First-principles data

a vacuum-separated ZrO₂ (110) slab containing 16 cation layers and constructed from the monoclinic structure (space group P21/c) (clean surface) was studied in r2SCAN+rVV10 (remark: not checked against measurements), where its avg. bond length (cation layer no. 7 from the surface, top/bottom avg.) equals 2.143 Å and its avg. bond length (cation layer no. 8 from the surface, top/bottom avg.) equals 2.143 Å. Na on Al's site in Al3Sc [Pm-3m] (rich limits set by the pure elements or spontaneous vacancies, ignoring other compounds) was studied in RPBE on r2SCAN geometries (remark: not checked against measurements), where its solution energy of Na under Al-rich conditions, relative to bulk Na equals 1.70 eV and its solution energy of Na under Sc-rich conditions, relative to bulk Na equals 1.11 eV. Within scalar-relativistic ωB97M-V, an isolated pair of neutral Si and Pt atoms (lowest electronic state found, head-on collision, by centre-of-mass energy) (remark: not checked against measurements) is found to have a minimum internuclear distance at a collision energy of 1000 eV of 0.574 Å and a minimum internuclear distance at a collision energy of 3000 eV of 0.402 Å. the conversion of [MoO₃(O₂)]²⁻ and H₂O₂ to [MoO₂(O₂)₂]²⁻ and H₂O in the aqueous phase (ligand, in any protonation state: peroxide) was studied in PBE0-D3(BJ)/SMD//B3LYP-D4 with no outer waters (remark: not checked against measurements, and ωB97M-V/SMD's mean absolute error on binding constants is 8.1 log units), where its logarithmic equilibrium constant log K at 25 °C equals 4.3. Within r²SCAN, Al-terminated θ-CuAl2(110) roughened by a half-monolayer strip of its own atoms between two straight steps (cut with its top layer 1.35 Å above the next (Al) layer, termination variant 1, steps about 12.7 Å apart, 122 Å² surface cell) (remark: not checked against measurements) is found to have a k∥-conserving fraction of electron reflection of 0.32 and an interband share of electron reflection of 0.39. the gas-phase reaction Te(tBu)2 + HF → Te(tBu)F + isobutane was studied in ωB97M-V//PBE0-D3(BJ) (remark: not checked against measurements; the barrier from the reactants' complex may be much higher), where its enthalpy of activation, ΔH‡, at T = 298 K for a single step, with separated reactants as the zero of enthalpy equals 199.8 kJ mol⁻¹, its Δ‡G (one step, 298 K, 1 bar, from separated reactants) equals 238 kJ mol⁻¹, its Δ‡G (one step, 500 K, 1 bar, from separated reactants) equals 266 kJ mol⁻¹ and its Δ‡G (one step, 700 K, 1 bar, from separated reactants) equals 294 kJ mol⁻¹. Within ωB97X-D3(BJ), gaseous Sb(vinyl)3⁺ (doublet, rearranged, cation of: trivinylantimony) is found to have a Hirshfeld partial charge on antimony of 0.50 e and a Hirshfeld spin on Sb of 0.52. The etch step HCl(g) → Cl (on 1 Al) + H (on 3 Al) (HCl breaking its H-Cl bond) on bare Al(111) (1.10 nm² cell) was studied in r2SCAN+rVV10 (remark: not checked against measurements), where its adsorption energy before reaction (negative if bound) equals -0.18 eV and its ΔE from the separated reactants to the product equals -1.15 eV. Within RPBE on rescaled r2SCAN geometries, He migration by the interstitial mechanism in RuAl [Pm-3m] (remark: not checked against measurements; the barrier differs much at the rougher settings that chose the path) is found to have an activation barrier for 3D migration neglecting zero-point vibrational energy of 0.38 eV and a migration energy Em for three-dimensional diffusion including r2SCAN ZPE of 0.38 eV. A C atom (bonded to 3 H and C; one of 3 alike) of intact adsorbed GaEt3 on TiN(111) with a mixed O/OH termination (O:OH = 2:1) filling all sites of the next N layer (adsorption density 1.08 nm⁻²) was studied in r2SCAN on r2SCAN+rVV10 geometries (remark: an idealized termination), where its ground-state Bader charge of C equals -0.04 e and its difference between the highest and lowest initial-state C 1s shifts of like atoms equals 0.10 eV. The reaction O-H* + HfCp(OMe)3 → O-Hf(C5H5)(OMe)2* + MeOH (HfCp(OMe)3 = (cyclopentadienyl)trimethoxohafnium) on wurtzite-type CoO(0001) surface with a bridging OH coverage of 5.7 nm⁻² (model of the native oxide of Co) (1.40 nm² supercell) was studied in r2SCAN+rVV10, where its d(Hf–O) of the new bond in the product equals 1.94 Å. SiBrI₂_ads → SiI₂_ads + Br_ads on silicon-terminated NbSi₂(101̄2) was studied in harmonic transition-state theory on optB88-vdW//rev-vdW-DF2 (remark: the same calculation in rev-vdW-DF2 missed its lab check on barriers), where its log10 of the forward rate constant in s⁻¹ at 200 °C equals 9.2, its log10 of the forward rate constant in s⁻¹ at 300 °C equals 9.8 and its log10 of the forward rate constant in s⁻¹ at 400 °C equals 10.2. Ru_Ti substitutional defect in amorphous Ti₃₈B₂₅N₃₇ (site average) was studied in r²SCAN (remark: not checked against measurements; a learned potential made the glass; the electronic state varies in some hops; some hops differ from the host atom's; sites were chosen for an easy hop of the host's atom), where its ΔEa vs Ti self-diffusion, vacancy hop (barrier difference − binding) equals 0.80 eV. An O atom (bonded to 2 In and 2 Zn; 2.59 Å from the defect) at interstitial H (charge -1; as H on metal; nearest metals In at 1.8 Å, In at 2.1 Å, Zn at 2.3 Å, In at 3.2 Å and In at 3.3 Å) in a-InGaZnO (In:Ga:Zn = 5:1:3) was studied in HSE06 on r2SCAN geometries (remark: such values missed their lab check; a learned potential made the glass; usually not the lowest form at this charge; includes a lasting rearrangement of the glass; the sign means little, as η is near 1), where its C_Q (e²qQ/h) of ¹⁷O equals -1.43 MHz. the reaction Rh(Me-amd)(CO)2(g) + 2 SiH2I2(g) → RhSi(s) + SiI4(g) + CH3CHNCH3(g) + HCN(g) + 2 CO(g) + 5/2 H2(g) (Me-amd: N,N'-dimethylacetamidinate) was studied in RPBE//rev-vdW-DF2 (remark: this method missed its lab check, putting depositions too far uphill), where its electronic energy change of the reaction, ΔE equals 1.17 eV, its reaction free energy at 200 °C with each gas at 1 bar equals -1.90 eV, its reaction free energy at 300 °C with each gas at 1 bar equals -2.45 eV and its reaction free energy at 400 °C with each gas at 1 bar equals -3.01 eV. Within rev-vdW-DF2, surface-bound SiFI on silicon-terminated TaSi₂(101̄2) (remark: this method missed its lab check) is found to have a formation energy relative to HF(g), SiH₄(g), HI(g) and H₂(g) of -2.53 eV.